## m-HfO₂(1̄11) fluorinated to 18.3 F atoms/nm², one impact of a neutral 35 eV Ar atom, incident along the normal, aimed at a point 0.1 Å from the highest Hf atom, on a line that passes 0.54 Å from F 1.8 Å above the top and 0.10 Å from Hf at the top, slab at 0 K, depths below the host's highest atom, negative above it
r2SCAN molecular dynamics results
remark: one trajectory, not a mean
kinetic energy of the substrate at t = 214.7 fs: 10.39 eV
kinetic energy of the substrate at t = 298.1 fs: 9.22 eV

## hexagonal titanium diboride (TiB₂) (space group P6/mmm, #191), Cu diffusion by exchange with a vacancy, substitutional on the Ti site, paired with V_Ti
RPBE on r2SCAN geometries results
remark: the same calculation in r2SCAN missed its lab check; may not be converged with the cell's size; an upper bound
activation energy of diffusion at a fixed vacancy concentration: 4.64 eV

## Si substituting for one Al atom at a depth of 2.1 Å in Al/Ru-terminated RuAl(110)
r2SCAN+rVV10 on rescaled rev-vdW-DF2 geometries results
remark: the same calculation in rev-vdW-DF2 missed its lab check on pure metals; the slab may have a lower magnetic state
formation energy of substitutional Si on the Al site (referenced to the elemental solids): -0.39 eV
seg. energy (ref. like site at depth 4.2 Å, negative favors this site): 0.03 eV

## (2×2)-O_fcc/Ir(111) at θ_O = 0.25, Si atom (bonded to 2 N and 2 C) of intact adsorbed SiMe2(NMe2)2, coverage = 0.98/nm2
RPBE ΔSCF on r2SCAN+rVV10 geometries results
remark: not checked against measurements; the hole is probably overscreened in this small cell
core-level Si 2p3/2 binding-energy shift (relative to Si bonded to 2 N and 2 C in gaseous SiMe2(NMe2)2, after adding the adsorbate-free surface's work function): 0.59 eV

## pristine tungsten (110) substrate, O atom (in MoO2; bonded to Mo, and to 3 W of the surface; one of 2 alike) of the adsorbed product of the step MoO2Cl* → MoO2* + Cl* (earlier: MoO2Cl2 dissociates at its bond to Cl), coverage = 0.88/nm2
r2SCAN+rVV10 results
remark: the product may have lower forms
internuclear distance of the oxygen-molybdenum bond: 2.17 Å
minimum adsorbate–substrate bond length d(O–W): 2.10 Å
d_max(O–W) to the surface: 2.19 Å
vertical offset Δz from the highest non-H atom of the pre-adsorption surface: 1.4 Å

## ferroelectric lithium niobate (space group R3c, #161), La_Li defect
r2SCAN results
Bader charge of the La atom in charge state +3: 2.14 e
Bader charge of the La atom in charge state +2: 2.12 e

## alpha-Al2O3 (space group R-3c), Ge on Al's site next to a vacancy of Al, charge -1, spin 1/2, about C1 symmetry, nucleus: Al with 6 O at 1.84 to 1.99 Å, 1.99 Å from the atom with the most spin
r2SCAN on HSE06 geometries results
²⁷Al CQ: 4.02 MHz
local spin population from Voronoi analysis: -0.006 electrons

## the gas-phase dissociation CHCl3 → CCl3 + H
ωB97M-V//ωB97X-D3(BJ) results
remark: not checked against measurements
bond dissociation energy (BDE) at 0 K: 3.94 eV

## a-In–Ga–Zn–O with cation ratio In:Ga:Zn = 1:3:2, Ga atom (bonded to 4 O at 1.83 to 1.87 Å) (the lower in coupling of 2 such), defect-free, melt-quenched sample 5
r2SCAN with semicore states results
remark: such values missed their lab check; a learned potential made the glass
nuclear quadrupole coupling constant C_Q of ⁷¹Ga: 12.0 MHz

## LuNiGa (space group Pnma), r2SCAN structure, axes b < a < c
HSE06 + Boltzmann transport with a constant mean free path results
remark: the same calculation in r2SCAN missed its lab check; so anisotropic that a polycrystal's value can lie far from the mean
ordinary Hall effect (OHE) coefficient in a weak a-axis magnetic field at 295 K (negative for electrons): -1.69 ×10⁻¹⁰ m³/C
normal Hall coefficient at 295 K (low field along b, negative for n-type conduction): -4.25 ×10⁻¹⁰ m³/C
ordinary Hall coefficient R0 in the low-field limit (T = 295 K, H ∥ c, negative for electrons): -0.843 ×10⁻¹⁰ m³/C
directional mean of the ordinary Hall coefficient for ωcτ ≪ 1 at 295 K (RH < 0 for electrons): -2.26 ×10⁻¹⁰ m³/C

## SO₂/Si(100)-(2×1)-Cl (one Cl bonded to each dimer atom), associative (non-dissociative) adsorption at 0.85 nm⁻²
HSE06-D3//r2SCAN+rVV10 results
remark: not checked against measurements; at best metastable, as a reacted form is lower in r2SCAN+rVV10
E_ads (negative for stable adsorption): -0.20 eV

## cubic ordered In₀.₇₅Al₀.₂₅As (space group P4̄3m, #215), Fe_In defect, ordered alloy
DD-RSH-CAM results
remark: spin-orbit coupling matters here, and is left out; less sure for a partly filled d or f shell; this method missed its lab check
acceptor ionization energy (0/-): 0.40 eV
(0/-) charge transition level below the CBM: 0.76 eV

## reaction Rh(cod)(Cp)* + O* → Rh(cyclo[CH2CH2CHCHCH2CHCHCH])(Cp)* + OH* on Rh(111), cod: 1,5-cyclooctadiene
optB88-vdW//rev-vdW-DF2 results
remark: this method puts whole depositions too far uphill; a bond is so stretched that an adsorbate may be little more than its pieces
reaction energy with each species adsorbed separately: -1.21 eV

## tetragonal calcium zinc germanide (CaZn₂Ge₂) (space group I4/mmm, #139), cell and coordinates from the r²SCAN meta-GGA
HSE06 + Boltzmann transport with a constant mean free path results
remark: not checked against measurements
transverse Lorentz-force magnetoresistance Δρ/ρ (mean over three axes, B × MFP = 100 T nm): 2.9 %
transverse Lorentz-force magnetoresistance Δρ/ρ (mean over three axes, B × MFP = 1000 T nm): 75 %
longitudinal Lorentz-force magnetoresistance Δρ/ρ0 (three-axis mean, B × mean free path = 100 T nm): 1.4 %
longitudinal Lorentz-force magnetoresistance Δρ/ρ0 (three-axis mean, B × mean free path = 1000 T nm): 18 %

## amorphous InGaZnO₄ cooled from the melt at 270 K/ps, O atom (bonded to 1 In, 2 Ga and 1 Zn; 3.94 Å from the defect) at interstitial H (charge -1; as a hydroxyl; nearest metals Zn at 2.6 Å, In at 2.6 Å, In at 2.7 Å, Ga at 3.0 Å and In at 3.4 Å)
HSE06 on r2SCAN geometries results
remark: such values missed their lab check; a learned potential made the glass; metals trap two of the electrons, and in HSE06 such forms are almost never as stable as charge +1
¹⁷O quadrupole coupling constant (C_Q): 3.49 MHz

## Ti(OH)(g) dissociating to Ti(g) and OH(g)
PBE0-D3(BJ)//ωB97X-D3(BJ) results
remark: not checked against measurements; a ground state's spin is unsure
bond dissociation energy (BDE) at 0 K: 4.70 eV

## H-free amorphous silicon oxycarbide with 9 at.% C (Si₄₂C₁₀O₆₄ model), one CO2 molecule
transition-state theory on rev-vdW-DF2 on r2SCAN+rVV10 geometries results
remark: not checked against measurements; the glass is a bond-switching model; may hold only below about 10^3 Pa; for the intact gas, which may also react with the glass; uncertain by an order of magnitude or more; a real film may be far more permeable; in some cells one of the path's saddles is unconfirmed, so the barrier may be too low
log10 of the permeation coefficient in mol/(m·s·Pa) (low-pressure limit, 25 °C, median of 5 cells): -25.7

## Al2O3 on GaN(0001), Al atom (bonded to 4 O at 1.81 to 1.95 Å and 1 N at 1.94 Å; 1.0 Å into the amorphous Al2O3 from the interface at the N face (000-1) of GaN) in a stack
PBEsol ΔSCF on HSE06 geometries results
remark: atoms' shifts narrowly missed their lab check; one small model of the interface; the glass has partly ordered; the frozen core made Al's shifts 12% off in test molecules
Al 2p binding energy shift relative to the average inside the amorphous Al₂O₃: 0.00 eV
initial-state Al 2p core-level shift with respect to the average line position inside the a-Al₂O₃: 0.26 eV
Al 2p binding-energy shift due to final-state effects (reference: average line inside the amorphous Al₂O₃ film): -0.26 eV

## reaction MoO2Br2* + Si* → MoO2Br* + SiBr* on Si-terminated hexagonal MoSi2(10-11)
harmonic transition-state theory on optB88-vdW//rev-vdW-DF2 results
remark: the same calculation in rev-vdW-DF2 missed its lab check on barriers
log10(kf/s⁻¹) at 200 °C, per site at unit coverages: 3.8
log10(kf/s⁻¹) at 300 °C, per site at unit coverages: 5.3
log10(kf/s⁻¹) at 400 °C, per site at unit coverages: 6.4
log10 of the backward rate constant in site⁻¹ s⁻¹ at 300 °C and unit coverages: 2.5

## hydroxylated α-cristobalite SiO₂(101) (single silanols, 4.9 OH/nm²), N atom (in C12H31MoN4; bonded to 2 C and Mo; N-C 1.45 Å, N-Mo 1.97 Å) of the adsorbed product of the step O-H* + Mo(NtBu)2(NMe2)2 → O-Mo(NtBu)(NHtBu)(NMe2)2*, coverage = 0.61/nm2
r2SCAN ΔSCF on r2SCAN+rVV10 geometries results
remark: not checked against measurements; the product may have lower forms
core-level N 1s binding-energy shift (relative to N bonded to 2 C and Mo in gaseous Mo(NtBu)2(NMe2)2): 0.33 eV
initial-state part of the N 1s shift (relative to N bonded to 2 C and Mo in gaseous Mo(NtBu)2(NMe2)2): 1.08 eV
final-state (screening) part of the N 1s shift (relative to N bonded to 2 C and Mo in gaseous Mo(NtBu)2(NMe2)2): -0.75 eV

## clean (0001) surface of ruthenium, reaction Ru(EtCp)2 → C14H17Ru* + H* (by C-H scission; Ru(EtCp)2 = bis(ethylcyclopentadienyl)ruthenium) at a full inhibitor layer of acetic acid (bound by AcOH → C2H3O2* + ½ H2; 7.6 per nm²), A = 1.57 nm², P = 10 Pa
transition-state theory on rev-vdW-DF2//r2SCAN+rVV10 results
remark: not checked against measurements; from a constrained structure, not a true saddle; the final products' energy is unknown; the inhibitors move aside, over an unknown barrier; with estimated vibrations
lg(r_net / s⁻¹) per site, competing pathways excluded, T = 150 °C: -39.2
lg(r_net / s⁻¹) per site, competing pathways excluded, T = 250 °C: -32.0
lg(r_net / s⁻¹) per site, competing pathways excluded, T = 350 °C: -27.1

## anatase TiO2 (space group I41/amd), Mn on Ti's site
DD-RSH-CAM results
remark: less sure for a partly filled d or f shell; this method missed its lab check
(+/0) charge transition level above the VBM: 1.47 eV
donor ionization energy (+/0): 3.19 eV
acceptor ionization energy (0/-): 2.01 eV
(0/-) charge transition level below the CBM: 2.65 eV

## reaction Mo(Cp)* + H* → Mo* + CpH* on Mo(321)
r2SCAN+rVV10//rev-vdW-DF2 results
remark: this method puts whole depositions too far uphill
reaction energy with each species adsorbed separately: 1.02 eV

## the transition state of the gas-phase silylation SiHCl3 + SiH4 → SiH3SiHCl2 + HCl, singlet path
ωB97X-D3(BJ) results
d(H–Cl) of the forming bond: 1.69 Å
H–Cl Mayer bond order (forming bond): 0.30